Computed values

At the PET-OMat-S (machine-learned potential) level, orthorhombic Ge1 La1 Pt2 (space group Cmcm, orthorhombic) (remark: without LO-TO splitting) shows a maximum zone-center phonon frequency (no LO-TO splitting) of 239 1/cm.
At the PBEsol level, orthorhombic Cu1 Fr1 O2 (space group Cmcm, orthorhombic) (remark: without LO-TO splitting) shows a maximum zone-center phonon frequency (no LO-TO splitting) of 657 1/cm.
At the PBEsol level, Hf2Ta2CN3 (space group P-3m1) (remark: without LO-TO splitting) shows a maximum zone-center phonon frequency (no LO-TO splitting) of 723 1/cm.
At the PBEsol level, tetragonal Al5 Nb1 Ni4 (space group P4/mmm, tetragonal) (remark: without LO-TO splitting) shows a maximum zone-center phonon frequency (no LO-TO splitting) of 366 1/cm.
At the PET-OMAD-S (machine-learned potential) level, rhombohedral ordered Ga₀.₈Al₀.₂P₀.₂Sb₀.₈ (space group R3m, rhombohedral) (remark: without LO-TO splitting) shows a maximum zone-center phonon frequency (no LO-TO splitting) of 410 1/cm.
At the MACE-MPA-0 (machine-learned potential) level, tetragonal Ni1 Pt2 W1 (space group I4/mmm, tetragonal) (remark: without LO-TO splitting) shows a maximum zone-center phonon frequency (no LO-TO splitting) of 216 1/cm.
According to SevenNet-0 (machine-learned potential), trigonal Co3 Ni1 Pt2 Si3 (space group P3m1, trigonal) (remark: without LO-TO splitting) has a maximum zone-center phonon frequency (no LO-TO splitting) of 426 1/cm.
According to SevenNet-0 (machine-learned potential), monoclinic C1 F1 Sr1 (space group C2/m, monoclinic) (remark: without LO-TO splitting) has a maximum zone-center phonon frequency (no LO-TO splitting) of 1944 1/cm.
At the PBEsol level, tetragonal Al5 Rh4 Ru1 (space group P4/mmm, tetragonal) (remark: without LO-TO splitting) shows a maximum zone-center phonon frequency (no LO-TO splitting) of 409 1/cm.
According to PET-OMat-S (machine-learned potential), tetragonal Cr1 V3 (space group P4/mmm, tetragonal) (remark: without LO-TO splitting) has a maximum zone-center phonon frequency (no LO-TO splitting) of 296 1/cm.
According to rVV10, rhombohedral Mo1 O11 Ta2 W1 (space group R3m, rhombohedral) (remark: without LO-TO splitting) has a maximum zone-center phonon frequency (no LO-TO splitting) of 1022 1/cm.
According to PET-OMat-S (machine-learned potential), tetragonal Pt7 Sb2 Sn1 (space group I4/mmm, tetragonal) (remark: without LO-TO splitting) has a maximum zone-center phonon frequency (no LO-TO splitting) of 202 1/cm.